## LuNi2B2C (space group I4/mmm), (100) surface, 6.9 Å film
DFT (r2SCAN) results
work function: 4.28 eV